Simulation summary

Q: What does r2SCAN give for Ag<sub>2</sub>CaBa in P4/mmm?
A: The Ba 5p PDOS per atom integrated over occupied states is 6.0, the normalized first moment of the occupied Ba 5p projected density of states about E<sub>F</sub> is -14.44 eV, the Ag 4d PDOS per atom integrated over occupied states is 9.9 and the normalized first moment of the occupied Ag 4d projected density of states about E<sub>F</sub> is -5.00 eV.

Task: estimate the r²SCAN+U result for CaCo<sub>3</sub>P<sub>4</sub>O<sub>14</sub> in P2<sub>1</sub>/c.
Answer: Co 3d PDOS per atom integrated over occupied states 7.2, normalized first moment of the occupied Co 3d projected density of states about the VBM -2.36 eV, P 3p PDOS per atom integrated over occupied states 1.1, normalized first moment of the occupied P 3p projected density of states about the VBM -6.15 eV, O 2p PDOS per atom integrated over occupied states 5.1 and normalized first moment of the occupied O 2p projected density of states about the VBM -3.81 eV

Q: What does r2SCAN give for IrCaO<sub>3</sub> in R-3c?
A: The Ir 5d PDOS per atom integrated over occupied states is 6.7, the normalized first moment of the occupied Ir 5d projected density of states about E<sub>F</sub> is -3.74 eV, the O 2p PDOS per atom integrated over occupied states is 5.0 and the normalized first moment of the occupied O 2p projected density of states about E<sub>F</sub> is -4.44 eV.

Task: estimate the r²SCAN+U result for BaMnO2Cl in Cmcm.
Answer: Cl 3p PDOS per atom integrated over occupied states 5.8 and normalized first moment of the occupied Cl 3p projected density of states about the VBM -1.89 eV

Task: estimate the r2SCAN result for Ga<sub>3</sub>TiZr<sub>5</sub> in P6<sub>3</sub>/mcm.
Answer: Zr 4d PDOS per atom integrated over occupied states 3.1, normalized first moment of the occupied Zr 4d projected density of states about E<sub>F</sub> -1.52 eV, Ti 3d PDOS per atom integrated over occupied states 2.8, normalized first moment of the occupied Ti 3d projected density of states about E<sub>F</sub> -1.29 eV, Ga 4s PDOS per atom integrated over occupied states 1.1 and normalized first moment of the occupied Ga 4s projected density of states about E<sub>F</sub> -6.62 eV

Q: What does r2SCAN give for VBiCaO<sub>5</sub> in P2<sub>1</sub>/c?
A: The Bi 6s PDOS per atom integrated over occupied states is 1.7, the normalized first moment of the occupied Bi 6s projected density of states about the VBM is -7.67 eV, the Bi 6p PDOS per atom integrated over occupied states is 1.3, the normalized first moment of the occupied Bi 6p projected density of states about the VBM is -3.04 eV, the V 3d PDOS per atom integrated over occupied states is 2.9 and the normalized first moment of the occupied V 3d projected density of states about the VBM is -3.15 eV.

Task: estimate the r2SCAN result for Mo<sub>6</sub>W<sub>3</sub>V<sub>2</sub>Nb in Cmmm.
Answer: Nb 4d PDOS per atom integrated over occupied states 4.3, normalized first moment of the occupied Nb 4d projected density of states about E<sub>F</sub> -2.17 eV, V 3d PDOS per atom integrated over occupied states 3.8, normalized first moment of the occupied V 3d projected density of states about E<sub>F</sub> -1.52 eV, W 5d PDOS per atom integrated over occupied states 4.9 and normalized first moment of the occupied W 5d projected density of states about E<sub>F</sub> -3.00 eV

Q: What does r2SCAN give for RuTi<sub>2</sub>Hf in Immm?
A: The Hf 5d PDOS per atom integrated over occupied states is 3.1, the normalized first moment of the occupied Hf 5d projected density of states about E<sub>F</sub> is -2.19 eV, the Ti 3d PDOS per atom integrated over occupied states is 2.9, the normalized first moment of the occupied Ti 3d projected density of states about E<sub>F</sub> is -1.53 eV, the Ru 4d PDOS per atom integrated over occupied states is 7.4 and the normalized first moment of the occupied Ru 4d projected density of states about E<sub>F</sub> is -2.87 eV.

Task: estimate the r2SCAN result for NiHoGe<sub>2</sub> in Cmcm.
Answer: Ho 5d PDOS per atom integrated over occupied states 2.2, normalized first moment of the occupied Ho 5d projected density of states about E<sub>F</sub> -3.00 eV, Ni 3d PDOS per atom integrated over occupied states 8.9, normalized first moment of the occupied Ni 3d projected density of states about E<sub>F</sub> -2.47 eV, Ge 4s PDOS per atom integrated over occupied states 1.3 and normalized first moment of the occupied Ge 4s projected density of states about E<sub>F</sub> -9.36 eV

Task: estimate the r2SCAN result for Mo<sub>5</sub>W<sub>5</sub>Ta<sub>2</sub> in C2/m.
Answer: Ta 5d PDOS per atom integrated over occupied states 4.0, normalized first moment of the occupied Ta 5d projected density of states about E<sub>F</sub> -2.65 eV, W 5d PDOS per atom integrated over occupied states 4.9, normalized first moment of the occupied W 5d projected density of states about E<sub>F</sub> -2.79 eV, Mo 4d PDOS per atom integrated over occupied states 5.2 and normalized first moment of the occupied Mo 4d projected density of states about E<sub>F</sub> -2.81 eV

Q: What does r²SCAN+rVV10 give for In<sub>2</sub>ClF in P2<sub>1</sub>/m?
A: The F 2p PDOS per atom integrated over occupied states is 5.6 and the normalized first moment of the occupied F 2p projected density of states about the VBM is -6.39 eV.

Task: estimate the r²SCAN+rVV10 result for Tl<sub>3</sub>NaCs<sub>2</sub>I<sub>6</sub> in C2/m.
Answer: Cs 5p PDOS per atom integrated over occupied states 6.0, normalized first moment of the occupied Cs 5p projected density of states about the VBM -7.39 eV, Tl 6s PDOS per atom integrated over occupied states 2.0, normalized first moment of the occupied Tl 6s projected density of states about the VBM -3.80 eV, Tl 6p PDOS per atom integrated over occupied states 0.9 and I 5p PDOS per atom integrated over occupied states 5.5

Q: What does r²SCAN+rVV10 give for C18H8Cl2CuI2N2O2 in P21/c?
A: The N 2p PDOS per atom integrated over occupied states is 3.3, the normalized first moment of the occupied N 2p projected density of states about the VBM is -5.53 eV, the H 1s PDOS per atom integrated over occupied states is 0.6, the normalized first moment of the occupied H 1s projected density of states about the VBM is -6.65 eV, the Cu 3d PDOS per atom integrated over occupied states is 9.3 and the normalized first moment of the occupied Cu 3d projected density of states about the VBM is -2.84 eV.

Task: estimate the r2SCAN result for PdRhRuTa in Pmmm.
Answer: Pd 4d PDOS per atom integrated over occupied states 9.1 and normalized first moment of the occupied Pd 4d projected density of states about E<sub>F</sub> -4.01 eV

Task: estimate the r²SCAN+rVV10 result for CaIn2Te4 in Cccm.
Answer: In 5s PDOS per atom integrated over occupied states 1.1, normalized first moment of the occupied In 5s projected density of states about the VBM -5.67 eV, In 5p PDOS per atom integrated over occupied states 1.7, Te 5s PDOS per atom integrated over occupied states 1.8, normalized first moment of the occupied Te 5s projected density of states about the VBM -10.55 eV and Te 5p PDOS per atom integrated over occupied states 4.6

Task: estimate the r2SCAN result for InCuSc in P-6m2.
Answer: In 5p PDOS per atom integrated over occupied states 2.8 and normalized first moment of the occupied In 5p projected density of states about E<sub>F</sub> -2.56 eV

Q: What does r2SCAN give for YMg6Ni6 in Immm?
A: The Y 4d PDOS per atom integrated over occupied states is 2.6, the normalized first moment of the occupied Y 4d projected density of states about E<sub>F</sub> is -2.02 eV, the Ni 3d PDOS per atom integrated over occupied states is 9.0 and the normalized first moment of the occupied Ni 3d projected density of states about E<sub>F</sub> is -1.58 eV.

Q: What does r2SCAN give for Zn2Ga3Al4 in C2/m?
A: The Al 3p PDOS per atom integrated over occupied states is 2.1 and the normalized first moment of the occupied Al 3p projected density of states about E<sub>F</sub> is -4.75 eV.

Q: What does r²SCAN+rVV10 give for C11H8AgN3O3S in P-1?
A: The N 2p PDOS per atom integrated over occupied states is 3.3, the normalized first moment of the occupied N 2p projected density of states about the VBM is -4.21 eV, the H 1s PDOS per atom integrated over occupied states is 0.7, the normalized first moment of the occupied H 1s projected density of states about the VBM is -6.16 eV, the S 3p PDOS per atom integrated over occupied states is 1.5 and the normalized first moment of the occupied S 3p projected density of states about the VBM is -7.31 eV.

Q: What does r2SCAN give for ZrSiAs<sub>2</sub> in Pm?
A: The Zr 4d PDOS per atom integrated over occupied states is 3.1, the normalized first moment of the occupied Zr 4d projected density of states about E<sub>F</sub> is -3.14 eV, the Si 3p PDOS per atom integrated over occupied states is 2.5, the As 4s PDOS per atom integrated over occupied states is 1.6, the normalized first moment of the occupied As 4s projected density of states about E<sub>F</sub> is -11.44 eV and the As 4p PDOS per atom integrated over occupied states is 3.6.

Q: What does r2SCAN give for Pt<sub>6</sub>PdFe<sub>3</sub> in P2<sub>1</sub>/m?
A: The Fe 3d PDOS per atom integrated over occupied states is 6.5, the normalized first moment of the occupied Fe 3d projected density of states about E<sub>F</sub> is -3.56 eV, the Pd 4d PDOS per atom integrated over occupied states is 9.3, the normalized first moment of the occupied Pd 4d projected density of states about E<sub>F</sub> is -2.68 eV, the Pt 5d PDOS per atom integrated over occupied states is 9.0 and the normalized first moment of the occupied Pt 5d projected density of states about E<sub>F</sub> is -3.54 eV.

Q: What does r2SCAN give for AuPt<sub>3</sub>Mg<sub>4</sub> in P4/mmm?
A: The Pt 5d PDOS per atom integrated over occupied states is 9.4, the normalized first moment of the occupied Pt 5d projected density of states about E<sub>F</sub> is -3.40 eV, the Au 5d PDOS per atom integrated over occupied states is 9.8 and the normalized first moment of the occupied Au 5d projected density of states about E<sub>F</sub> is -5.12 eV.

Q: What does r²SCAN+rVV10 give for Ba<sub>8</sub>As<sub>3</sub>PBr<sub>4</sub> in R-3m?
A: The Ba 5p PDOS per atom integrated over occupied states is 6.0, the normalized first moment of the occupied Ba 5p projected density of states about the VBM is -12.87 eV, the As 4s PDOS per atom integrated over occupied states is 1.8, the normalized first moment of the occupied As 4s projected density of states about the VBM is -8.27 eV, the As 4p PDOS per atom integrated over occupied states is 5.0 and the normalized first moment of the occupied As 4p projected density of states about the VBM is -0.34 eV.

Q: What does r2SCAN give for AlY<sub>5</sub>S<sub>4</sub> in I4/m?
A: The Y 4d PDOS per atom integrated over occupied states is 2.1, the Al 3p PDOS per atom integrated over occupied states is 2.5, the normalized first moment of the occupied Al 3p projected density of states about E<sub>F</sub> is -1.29 eV, the S 3p PDOS per atom integrated over occupied states is 4.7 and the normalized first moment of the occupied S 3p projected density of states about E<sub>F</sub> is -5.16 eV.